Computed values

OH-covered amorphous HfO₂ (6.7 nm⁻²) whose OH was then replaced by Cl at 1.7 nm⁻², recoil ejection of Cl from the surface, Cl bonded to 2 Hf atoms of the slab and 2.32 Å lower than the highest atom, initial velocity along the outward normal, 1.19 nm² supercell, T = 0 K; r2SCAN+rVV10 on r2SCAN geometries (remark: not checked against measurements; a learned potential made the glass); unrelaxed removal energy of neutral Cl (all atoms fixed): 5.90 eV
initially bare amorphous InGaZnO4, then modified (added HBr: 6.0 per nm²), recoil ejection of Br from the surface, kick along the outward normal to the Br atom, which has 1 Br-Zn bond to the surface and is outermost, 1.16 nm² cell at 0 K; HSE06 on r2SCAN geometries (remark: not checked against measurements; a learned potential made the glass); unrelaxed removal energy of neutral Br (all atoms fixed): 3.97 eV
clean (100) surface of molybdenum, recoil ejection of Mo from the surface, momentum imparted at polar angle 25° from the outward normal, azimuth random among open directions, to the outermost Mo (9 Mo–Mo bonds to the surface), cell area 0.79 nm², T = 0 K; r²SCAN (remark: this method missed its lab check on differences between elements' cohesive energies); unrelaxed removal energy of neutral Mo (all atoms fixed): 6.38 eV
initially bare Cu(111), then modified (added H: 13.7 per nm²), recoil ejection of CuH from the surface, kick along the outward normal to the group CuH as a whole with ligands that it shared with its neighbours, which has 9 Cu-Cu, 2 Cu-H and 2 H-Cu bonds to the surface and whose Cu lies 0.79 Å below the highest atom, 0.66 nm² cell at 0 K; r2SCAN+rVV10 on r2SCAN geometries (remark: the same calculation in r2SCAN missed its lab check on differences between elements' cohesive energies); frozen-fragment dissociation energy for loss of neutral CuH: 5.52 eV
β-Si₃N₄(101̄0) (bare, then 2 N exchanged for 3 O, 6.0/nm²), recoil ejection of SiO from the surface, whole SiO group kicked away from the surface along its normal, ligands shared with neighbours included, 3 Si-O and 1 O-Si surface bonds, Si 2.42 Å below the topmost atom, 1.32 nm² slab cell at 0 K; r2SCAN+rVV10 on r2SCAN geometries (remark: not checked against measurements); frozen-fragment dissociation energy for loss of neutral SiO: 17.55 eV
initially bare α-Al2O3(0001), then modified (O replaced by 2 F: 0.7 per nm²), recoil ejection of F from the surface, kick along the outward normal to the F atom, which has 3 F-Al bonds to the surface and lies 2.33 Å below the highest atom, 1.37 nm² cell at 0 K; r²SCAN (remark: not checked against measurements); unrelaxed removal energy of neutral F (all atoms fixed): 7.89 eV